crystal, space group, system, method, remark, ionization potential [eV], experimental value
orthorhombic tridymite (SiO2), C2221, "(110) surface, 4.4 Å film", PBE+D3(BJ), -, 8.5, SiO2 (amorphous): ionisation energy 9.4 eV
chalcopyrite CuInS2, -, "(110) slab, 5.9 Å slab", DFT-PBE, -, 5.2, CuInS2 (I-42d): ionisation energy 5.05 eV
m-HfO2, -, "(001) slab, 7.9 Å slab", HSE06+D3(BJ), -, 8.2, -
GaBN2, P3m1, "(11-20) surface, 7.2 Å film", DFT (LDA), -, 5.5, -
WSnS2Te2, Imm2, "(110) slab, 10.7 Å slab", DFT-PBEsol, -, 4.9, -
orthorhombic LaScO3, Pnma, "(100) slab, 11.5 Å slab", DFT-PBEsol, -, 5.6, -
alpha-TiNI, Pmmn, "ultrathin sheet, 1-layer", DFT (r2SCAN), -, 5.5, -
AlGaO3, R3c, "(11-20) slab, 7.3 Å slab", WC, -, 7.1, -
HfSSe, Cm, "ultrathin sheet, 1-layer", PBE+D3(BJ), -, 5.7, -
HfSiO4, F-43m, "(110) slab, 8.8 Å slab", DFT-PBE, -, 5.9, -
Ge2SeTe, P2_1/m, "ultrathin sheet, 1-layer", DFT (LDA), -, 4.3, -
Cs2SiF6, Fm-3m, "(110) slab, 6.3 Å slab", r²SCAN+rVV10, -, 8.2, -
galena (PbS), Fm-3m, "(110) slab, 10.6 Å slab", DFT-PBE, -, 4.4, PbS (Fm-3m): ionisation energy 5 eV (photoemission threshold)
Cu2InAlO4, P-3m1, "(11-20) slab, 7.7 Å slab", PBEsol+U, -, 4.8, -
Hf3S3Te2Se, P31m, "sheet, 2 layers", PBE+D3(BJ), doubtful, 4.8, -
NbMoReS6, -, "neutral S vacancy (next to 2 Mo and 1 Nb) in a sheet, 27-atom cell", r²SCAN+D3(BJ), -, 5.9, -